DFT results

formula & space group & theory & remark & energy of formation [eV per atom] \\
\hline
trigonal ordered GeS$_{0.5}$SeTe$_{0.5}$ & P3m1 & rVV10 & - & -0.08 \\
tetragonal Cu$_2$TlBSe$_4$ & I$\bar{4}$ & PET-OMAD-S (machine-learned potential) & - & -0.14 \\
Mo2NbSb & P42/mmc & HSE06 & doubtful: it includes the strain energy of another functional's geometry & -0.12 \\
rhombohedral GaAlAsBi & R3m & PET-OMat-S (machine-learned potential) & - & -0.10 \\
hexagonal Sr$_2$Ge$_3$Al & P$\bar{6}$m2 & r2SCAN-L & - & -0.49 \\
cubic PdIn$_2$ & Fm$\bar{3}$m & LDA & - & -0.45 \\
orthorhombic Cd$_2$MgSeTe$_2$ & Imm2 & r2SCAN & - & -0.81 \\
orthorhombic HfMoTi$_2$N$_4$ & Pmmm & HSE06 & doubtful: it includes the strain energy of another functional's geometry & -1.37 \\